First-principles data

[r²SCAN + transition-state theory with a kT/h prefactor] host O atom near the interface of a-HfO2 on a-In2O3, 2.0 Å into the amorphous HfO2 from interface 1, total charge +1, reaction: O-H → H on another O, sought towards the channel's middle (remark: one path at one site in one model; not checked against measurements): log10 k_f (k_f in s⁻¹, ZPE-corrected) at 125 °C = 10.3, log10 k_f (k_f in s⁻¹, ZPE-corrected) at 400 °C = 11.6, log10 of the backward rate constant in s⁻¹, including ZPE correction, at 125 °C = -4.7, log10 of the backward rate constant in s⁻¹, including ZPE correction, at 400 °C = 2.7
[HISS + transition-state theory with a kT/h prefactor] N DB with two Si back bonds near the Si3N4/(001) Si interface, 0.1 Å into the amorphous Si3N4 from interface 1, total charge 0, reaction: N-H → bare N + H in a nearby bond (remark: one path at one site in one model; not checked against measurements): log10 k_f (k_f in s⁻¹, ZPE-corrected) at 125 °C = -19.3, log10 k_f (k_f in s⁻¹, ZPE-corrected) at 400 °C = -5.9, log10 of the backward rate constant in s⁻¹, including ZPE correction, at 125 °C = 1.6, log10 of the backward rate constant in s⁻¹, including ZPE correction, at 400 °C = 6.5
[HISS + transition-state theory with a kT/h prefactor] a Si dangling bond (backed by two Si and one O) near the interface of SiO2 on Si0.75Ge0.25(001) strained to Si, 0.7 Å into the Si0.75Ge0.25 from interface 2, total charge 0, reaction: Si-H + HF → Si-F + H2 (remark: one path at one site in one model; an end point may not be fully relaxed; not checked against measurements): log10 k_f (k_f in s⁻¹, ZPE-corrected) at 125 °C = -4.0, log10 k_f (k_f in s⁻¹, ZPE-corrected) at 400 °C = 3.2
[HISS + transition-state theory with a kT/h prefactor] an As dangling bond (backed by one Al, one Ga and one In) near the interface of Al2O3 on As-terminated In0.5Ga0.5As(001), 1.0 Å into the In0.5Ga0.5As from interface 2, the lower As-terminated (001) face of In0.5Ga0.5As against Al2O3, total charge +1, reaction: As-H + H in a bond of the channel → bare As + H2 (remark: one path at one site in one model; the bonds that change differ from those named; more than one step, with one saddle converged; a lower spin state wasn't relaxed; not checked against measurements): log10 k_f (k_f in s⁻¹, ZPE-corrected) at 125 °C = -17.9, log10 k_f (k_f in s⁻¹, ZPE-corrected) at 400 °C = -5.1, log10 of the backward rate constant in s⁻¹, including ZPE correction, at 125 °C = 1.8, log10 of the backward rate constant in s⁻¹, including ZPE correction, at 400 °C = 6.6
[r²SCAN + transition-state theory with a kT/h prefactor] Si_2O≡Si dangling bond near the interface in Si(001)/SiO2/HfO2, 0.6 Å into the Si from interface 1, the upper (001) face of Si against SiO2, total charge 0, reaction: Si-H + HF → Si-F + H2 (remark: one path at one site in one model; not checked against measurements): log10 k_f (k_f in s⁻¹, ZPE-corrected) at 125 °C = 4.3, log10 k_f (k_f in s⁻¹, ZPE-corrected) at 400 °C = 8.1, log10 of the backward rate constant in s⁻¹, including ZPE correction, at 125 °C = -21.8, log10 of the backward rate constant in s⁻¹, including ZPE correction, at 400 °C = -7.4
[HSE06 + transition-state theory with a kT/h prefactor] C DB with three Si nearest neighbours near the interface of SiO2/4H-SiC, polar faces, 0.8 Å into the 4H-SiC from interface 2, the C face, (000-1), of 4H-SiC against SiO2, total charge 0, reaction: C-H → bare C + H on a nearby anion (remark: one path at one site in one model; this method missed its lab check): log10 k_f (k_f in s⁻¹, ZPE-corrected) at 125 °C = -22.1, log10 k_f (k_f in s⁻¹, ZPE-corrected) at 400 °C = -7.6, log10 of the backward rate constant in s⁻¹, including ZPE correction, at 125 °C = 7.1, log10 of the backward rate constant in s⁻¹, including ZPE correction, at 400 °C = 9.7
[r²SCAN+rVV10 + transition-state theory with a kT/h prefactor] near-interface oxygen vacancy in a-Al2O3/a-InGa3Zn2O8, 4.9 Å into the amorphous InGa3Zn2O8 from interface 1, total charge 0, reaction: the O vacancy + H2 → 2 H on its cations (remark: one path at one site in one model; not checked against measurements): log10 k_f (k_f in s⁻¹, ZPE-corrected) at 125 °C = 3.9, log10 k_f (k_f in s⁻¹, ZPE-corrected) at 400 °C = 7.8, log10 of the backward rate constant in s⁻¹, including ZPE correction, at 125 °C = 0.7, log10 of the backward rate constant in s⁻¹, including ZPE correction, at 400 °C = 5.9
[HISS + transition-state theory with a kT/h prefactor] a regular Si-Si bond near the interface of SiO2 on Si(001) (model 2), 1.9 Å into the Si from interface 1, total charge 0, reaction: Si-Si + H2 → Si-H + H-Si (remark: one path at one site in one model; not checked against measurements): log10 k_f (k_f in s⁻¹, ZPE-corrected) at 125 °C = -12.9, log10 k_f (k_f in s⁻¹, ZPE-corrected) at 400 °C = -2.1, log10 of the backward rate constant in s⁻¹, including ZPE correction, at 125 °C = -14.7, log10 of the backward rate constant in s⁻¹, including ZPE correction, at 400 °C = -3.2
[HSE06 + transition-state theory with a kT/h prefactor] a Si dangling bond (backed by two Si and one O) near the interface of HfO2 on Si(001), 0.4 Å into the Si from interface 1, the upper (001) face of Si against HfO2, total charge 0, reaction: Si-H → bare Si + H on a nearby anion (remark: one path at one site in one model; this method missed its lab check): log10 k_f (k_f in s⁻¹, ZPE-corrected) at 125 °C = -8.3, log10 k_f (k_f in s⁻¹, ZPE-corrected) at 400 °C = 0.6
[r²SCAN+rVV10 + transition-state theory with a kT/h prefactor] intact Al–O bond near the amorphous Al2O3/amorphous In3GaZn2O8 interface, 0.1 Å into the amorphous In3GaZn2O8 from interface 1, total charge 0, reaction: Al-O + H2 → Al-H + H-O (remark: one path at one site in one model; not checked against measurements): log10 k_f (k_f in s⁻¹, ZPE-corrected) at 125 °C = -16.3, log10 k_f (k_f in s⁻¹, ZPE-corrected) at 400 °C = -4.1, log10 of the backward rate constant in s⁻¹, including ZPE correction, at 125 °C = 0.6, log10 of the backward rate constant in s⁻¹, including ZPE correction, at 400 °C = 5.9
[LC-ωPBE + transition-state theory with a kT/h prefactor] a Si dangling bond (backed by three N) near the interface of Si3N4 on the polar faces of Al0.25Ga0.75N, 1.0 Å into the amorphous Si3N4 from interface 2, the N face, (000-1), of Al0.25Ga0.75N against Si3N4, total charge 0, reaction: among the atoms of Si• + HCl, a step that breaks N-Si and Si-H and forms N-H and Si-Cl (remark: one path at one site in one model; a more direct path may be much lower; the dangling bond's spin starts on another atom; not checked against measurements): log10 k_f (k_f in s⁻¹, ZPE-corrected) at 125 °C = 0.7, log10 k_f (k_f in s⁻¹, ZPE-corrected) at 400 °C = 5.9
[HISS + transition-state theory with a kT/h prefactor] Ge dangling bond with two Ge and one O back bonds near the Ge(001)/GeO2 interface, 0.9 Å into the Ge from interface 1, total charge 0, reaction: Ge-H + H′2 → Ge-H′ + HH′ (remark: one path at one site in one model; an end point may not be fully relaxed; more than one step, with one saddle converged; not checked against measurements): log10 k_f (k_f in s⁻¹, ZPE-corrected) at 125 °C = -22.5, log10 k_f (k_f in s⁻¹, ZPE-corrected) at 400 °C = -7.8, log10 of the backward rate constant in s⁻¹, including ZPE correction, at 125 °C = -24.5, log10 of the backward rate constant in s⁻¹, including ZPE correction, at 400 °C = -9.0
[r²SCAN + transition-state theory with a kT/h prefactor] a Ga dangling bond (backed by three N) near the interface of Si3N4 on the polar faces of GaN, 0.6 Å into the GaN from interface 1, the Ga face, (0001), of GaN against Si3N4, total charge 0, reaction: Ga• + H2 → Ga-H + H (remark: one path at one site in one model; the released atom ends up bonded, not free; the H2 is bound to the site; not checked against measurements): log10 k_f (k_f in s⁻¹, ZPE-corrected) at 125 °C = 6.6, log10 k_f (k_f in s⁻¹, ZPE-corrected) at 400 °C = 9.4, log10 of the backward rate constant in s⁻¹, including ZPE correction, at 125 °C = -0.5, log10 of the backward rate constant in s⁻¹, including ZPE correction, at 400 °C = 5.2
[RPBE + transition-state theory with a kT/h prefactor] Si dangling bond back-bonded to one Ge, one O and one Si near the interface of HfO2/SiO2 on Si0.75Ge0.25(001) pseudomorphically strained to Si, 0.6 Å into the Si0.75Ge0.25 from interface 1, the upper (001) face of Si0.75Ge0.25 against SiO2, total charge 0, reaction: Si-H + HCl → Si-Cl + H2 (remark: one path at one site in one model; an end point may not be fully relaxed; not checked against measurements): log10 k_f (k_f in s⁻¹, ZPE-corrected) at 125 °C = -22.8, log10 k_f (k_f in s⁻¹, ZPE-corrected) at 400 °C = -8.0, log10 of the backward rate constant in s⁻¹, including ZPE correction, at 125 °C = -14.7, log10 of the backward rate constant in s⁻¹, including ZPE correction, at 400 °C = -3.2
[HISS + transition-state theory with a kT/h prefactor] O vacancy close to the Si(001)/Si4O5N2 interface, 0.8 Å into the amorphous Si4O5N2 from interface 1, total charge +1, reaction: among the atoms of Si-H-Si, a step that breaks Si-H and forms N-H (remark: one path at one site in one model; a more direct path may be much lower; not checked against measurements): log10 k_f (k_f in s⁻¹, ZPE-corrected) at 125 °C = -29.8, log10 k_f (k_f in s⁻¹, ZPE-corrected) at 400 °C = -12.1, log10 of the backward rate constant in s⁻¹, including ZPE correction, at 125 °C = -8.7, log10 of the backward rate constant in s⁻¹, including ZPE correction, at 400 °C = 0.3
[HSE06 + transition-state theory with a kT/h prefactor] Si dangling bond with two Si and one O back bonds near the Si(001)/Al2O3 interface, 0.6 Å into the Si from interface 1, the upper (001) face of Si against Al2O3, total charge 0, reaction: Si• + HF → Si-F + H (remark: one path at one site in one model; a route with other bond changes is lower; the released atom ends up bonded, not free; not checked against measurements): log10 k_f (k_f in s⁻¹, ZPE-corrected) at 125 °C = -4.5, log10 k_f (k_f in s⁻¹, ZPE-corrected) at 400 °C = 2.8, log10 of the backward rate constant in s⁻¹, including ZPE correction, at 125 °C = -8.0, log10 of the backward rate constant in s⁻¹, including ZPE correction, at 400 °C = 0.8